{"formula": "NiMo₂O₇ (nickel molybdenum oxide)", "sg": "C2, No. 5", "xc": "r2SCAN+U+rVV10", "density [g/cm³]": 4.71, "energy relative to competing phases [meV per atom]": 112}
{"formula": "MgSi₅ (magnesium silicide)", "sg": "Cm, No. 8", "xc": "r2SCAN meta-GGA", "density [g/cm³]": 2.30, "energy relative to competing phases [meV per atom]": 65, "E_coh per atom [eV atom⁻¹]": 4.16, "DOS at the Fermi level [per eV per atom]": 0.04}
{"formula": "CaCrC (calcium chromium carbide)", "sg": "P6₃/mmc, No. 194", "xc": "r2SCAN meta-GGA", "density [g/cm³]": 3.73, "energy relative to competing phases [meV per atom]": 377, "E_coh per atom [eV atom⁻¹]": 4.17, "DOS at the Fermi level [per eV per atom]": 0.26}
{"formula": "AgFeGeO₄", "sg": "I4̄, No. 82", "xc": "r2SCAN+U", "density [g/cm³]": 4.76, "energy relative to competing phases [meV per atom]": 92}
{"formula": "MgHfAl intermetallic", "sg": "P3, No. 143", "xc": "r2SCAN meta-GGA", "density [g/cm³]": 6.45, "energy relative to competing phases [meV per atom]": 37, "E_coh per atom [eV atom⁻¹]": 4.17, "DOS at the Fermi level [per eV per atom]": 0.35}
{"formula": "Cu2Zr2O5", "sg": "P-1", "xc": "r2SCAN meta-GGA", "density [g/cm³]": 6.20, "energy relative to competing phases [meV per atom]": 72, "DOS at the Fermi level [per eV per atom]": 0.07}
{"formula": "TaFeAl2", "sg": "Pnma", "xc": "r2SCAN meta-GGA", "density [g/cm³]": 8.41, "energy relative to competing phases [meV per atom]": 8, "E_coh per atom [eV atom⁻¹]": 5.28, "DOS at the Fermi level [per eV per atom]": 0.39}
{"formula": "Y3Ni6N", "sg": "Pm", "xc": "r2SCAN meta-GGA", "density [g/cm³]": 7.13, "energy relative to competing phases [meV per atom]": 79, "E_coh per atom [eV atom⁻¹]": 5.10, "DOS at the Fermi level [per eV per atom]": 0.62}
{"formula": "Lu6HgSnO12", "sg": "R3", "xc": "HSE06 hybrid DFT", "density [g/cm³]": 9.59}
{"formula": "MgRu₂O₆ (magnesium ruthenium oxide)", "sg": "P4₂/mnm, No. 136", "xc": "r2SCAN meta-GGA", "density [g/cm³]": 5.60, "energy relative to competing phases [meV per atom]": -67, "E_coh per atom [eV atom⁻¹]": 5.01}
{"formula": "GdNbSiN₄", "sg": "Pna2₁, No. 33", "xc": "r2SCAN+rVV10", "density [g/cm³]": 6.05, "energy relative to competing phases [meV per atom]": 107, "E_coh per atom [eV atom⁻¹]": 6.40}
{"formula": "Ca₂W₂O₇ (calcium tungsten oxide)", "sg": "I4₁/a, No. 88", "xc": "r2SCAN+U", "density [g/cm³]": 6.67, "energy relative to competing phases [meV per atom]": 99}
{"formula": "WAsO₄", "sg": "P1, No. 1", "xc": "r2SCAN+rVV10", "density [g/cm³]": 5.98, "energy relative to competing phases [meV per atom]": 36, "E_coh per atom [eV atom⁻¹]": 5.69}
{"formula": "LaPd₆Si₃ (lanthanum palladium silicide)", "sg": "Pmma, No. 51", "xc": "r2SCAN meta-GGA", "density [g/cm³]": 8.71, "energy relative to competing phases [meV per atom]": 122, "E_coh per atom [eV atom⁻¹]": 4.95, "DOS at the Fermi level [per eV per atom]": 0.44}
{"formula": "Sn₂WO₄ (tin tungsten oxide)", "sg": "P2₁/c, No. 14", "xc": "r2SCAN+rVV10", "density [g/cm³]": 7.58, "energy relative to competing phases [meV per atom]": 168, "E_coh per atom [eV atom⁻¹]": 5.43, "DOS at the Fermi level [per eV per atom]": 0.26}
{"formula": "MgPtP₂ (magnesium platinum phosphide)", "sg": "P3̄m1, No. 164", "xc": "r2SCAN+rVV10", "density [g/cm³]": 6.88, "E_coh per atom [eV atom⁻¹]": 4.31, "DOS at the Fermi level [per eV per atom]": 0.279}